Computed values

When a Ga atom (bonded to 4 O; 3.00 Å from the defect) at an O vacancy holding two H (charge 0; as two H on metals; the missing O was bonded to 2 In and 2 Zn; nearest metals In at 2.0 Å, Zn at 2.2 Å, In at 2.3 Å, Zn at 2.5 Å and Zn at 3.5 Å) in amorphous InGaZnO4 of low density (5.53 g/cm³) is calculated with HSE06 on r²SCAN geometries (remark: such values missed their lab check; a learned potential made the glass), the quadrupole interaction constant C_Q of the ⁷¹Ga nucleus is 15.8 MHz.